rMS-RPBEl predicts that the (010) surface of W₂Ga₂Al₇ (space group C2/m, monoclinic) (thickness t = 12.2 Å) (remark: doubtful: it includes the strain energy of another functional's geometry) has a surface energy σ of 1.37 J m⁻².
DFT (PBEsol) gives the (111) surface of IrRh₃ (space group Pm3̄m, cubic) (thickness t = 10.9 Å) a surface energy σ of 2.52 J m⁻².
r2SCAN meta-GGA gives the (100) surface of BaCo₂Ga₅ (space group Immm, orthorhombic) (thickness t = 4.0 Å) a surface energy σ of 1.06 J m⁻².
DFT (PBEsol) gives the (101̄0) surface of Pb₃SnS₄ (space group R3̄m, rhombohedral) (thickness t = 6.0 Å) a surface energy σ of 0.43 J m⁻².
DFT (PBEsol) gives the (100) surface of La3SnSb2 (space group Immm) (9.0 Å film) a surface energy σ of 0.97 J m⁻².
optPBE-vdW predicts that the (110) surface of LaYPdCu (space group F4̄3m, cubic) (thickness t = 10.0 Å) (remark: doubtful: it includes the strain energy of another functional's geometry) has a surface energy σ of 0.91 J m⁻².
r2SCAN meta-GGA gives the (001) surface of Ti3CN2 (space group Cmcm) (8.5 Å film) a surface energy σ of 1.53 J m⁻².
r2SCAN+rVV10 gives the (101̄0) surface of SrNiO₃ (space group P6₃mc, hexagonal) (thickness t = 18.5 Å) a surface energy σ of 0.90 J m⁻².
vdW-DF2 gives the (101) surface of Ir₃Si (space group I4/mcm, tetragonal) (thickness t = 4.4 Å) (remark: doubtful: it includes the strain energy of another functional's geometry) a surface energy σ of 1.71 J m⁻².
r2SCAN+SOC gives the (100) surface of MgMnP (space group P4/nmm, tetragonal) (thickness t = 3.7 Å) a surface energy σ of 1.05 J m⁻².
TM gives the (111) surface of WMo (space group Fd3̄m, cubic) (thickness t = 7.3 Å) (remark: doubtful: it includes the strain energy of another functional's geometry) a surface energy σ of 4.17 J m⁻².
r2SCAN meta-GGA predicts that the (100) surface of Ca₂Ir₂Ni (space group Immm, orthorhombic) (thickness t = 4.3 Å) has a surface energy σ of 1.35 J m⁻².
HSE06 hybrid DFT gives the (0001) surface of TaRu3 (space group P63/mmc) (4.3 Å film) (remark: doubtful: it includes the strain energy of another functional's geometry) a surface energy σ of 2.46 J m⁻².
DFT (PBEsol) predicts that the (112̄0) surface of Ti₂Ge (space group P6₃/mmc, hexagonal) (thickness t = 13.4 Å) has a surface energy σ of 1.88 J m⁻².
r2SCAN meta-GGA predicts that the (100) surface of Sr₂Ca₂Bi₂S (space group I4/mmm, tetragonal) (thickness t = 12.9 Å) has a surface energy σ of 0.65 J m⁻².
HISS gives the (10-10) surface of Cs2SrMnBr6 (space group P-3m1) (20.0 Å film) (remark: doubtful: it includes the strain energy of another functional's geometry) a surface energy σ of 0.06 J m⁻².
DFT (PBEsol) gives the (100) surface of Li₂BaAs₂ (space group I4/mmm, tetragonal) (thickness t = 11.2 Å) a surface energy σ of 0.91 J m⁻².
DFT-LDA predicts that the (110) surface of WMn₂Al (space group Fm3̄m, cubic) (thickness t = 6.2 Å) (remark: doubtful: it includes the strain energy of another functional's geometry) has a surface energy σ of 3.30 J m⁻².
r2SCAN+SOC predicts that the (010) surface of Sc3SbSe2 (space group C2/c) (5.9 Å film) (remark: doubtful: it includes the strain energy of another functional's geometry) has a surface energy σ of 0.92 J m⁻².
DFT (PBEsol) gives the (112̄0) surface of SrCaAu₂Sn₂ (space group P3̄m1, trigonal) (thickness t = 9.6 Å) a surface energy σ of 0.94 J m⁻².
DFT (PBEsol) predicts that the (001) surface of NiSb₂ (space group Pa3̄, cubic) (thickness t = 12.4 Å) has a surface energy σ of 0.69 J m⁻².
DFT (PBEsol) gives the (110) surface of MgSnN₂ (space group I4̄2d, tetragonal) (thickness t = 5.1 Å) a surface energy σ of 1.75 J m⁻².
PET-OMat-S (machine-learned potential) gives the (110) surface of V₃Mo₂Pd (space group P4/mmm, tetragonal) (thickness t = 8.7 Å) a surface energy σ of 2.27 J m⁻².
HSE03 predicts that the (010) surface of Cu₂CdGeS₃Se (space group Cm, monoclinic) (thickness t = 7.8 Å) (remark: doubtful: it includes the strain energy of another functional's geometry) has a surface energy σ of 0.47 J m⁻².